* Co2Fe4Pd3 (C2/m): PET-OMat-S (machine-learned potential) incompressibility 139 GPa
* Mg4NiPtS8 (C2/m): HSE (remark: doubtful: the average over energy may be far from the value at the Fermi level itself, and can even change the other way) electronic density of states near the Fermi level (within about 0.4 eV) 0.152 states/eV per atom
* AsS2SeTl3 (Cm): rev-vdW-DF2 heat of formation -0.36 eV atom⁻¹
* F5Pb2Rb (I4/mmm): rev-vdW-DF2 (remark: without LO-TO splitting) highest optical phonon frequency at Γ 345 1/cm
* fcc Kr: DFT-LDA average volume per atom 37.8 A^3/atom
* Rb6GaBAs4 (C2): HSE calculated Eg (direct) 1.962 eV
* Co13Pd2 (P-1): GGA-PBEsol average volume per atom 11.1 A^3/atom
* Ba2O8SrV2 (R-3m): r²SCAN effective mass of electrons 2.06 mₑ
* YLuZn2P2O2 (P2/m): BEEF-vdW (remark: doubtful: it includes the strain energy of another functional's geometry) heat of formation -1.87 eV atom⁻¹
* CoLiMgPb (F-43m): MACE-MPA-0 (machine-learned potential) average volume per atom 16.7 A^3/atom
* Hf4SnS3Se7 (P3m1), -0.8% uniaxial strain along [1-100]: HSE06+D3 average volume per atom 24.8 A^3/atom
* AgBr6Cs2Cu (I4/mmm), biaxial ε∥ = +1%, (001) plane: GGA-PBEsol calculated E_gap 0.00 eV
* IrPd3Y2 (R-3m), under 8 GPa pressure: HISS calculated E_gap 0.00 eV
* PbTa5 (Cmmm): HSEsol electronic density of states near the Fermi level (within about 0.2 eV) 0.488 states/eV per atom
* CsZnIrCl6 (P312): SevenNet-l3i5+D3(BJ) (machine-learned potential) average volume per atom 28.7 A^3/atom
* Ir2Si4Zr3 (C2/m): PET-OMat-S (machine-learned potential) (remark: without LO-TO splitting) highest optical phonon frequency at Γ 444 1/cm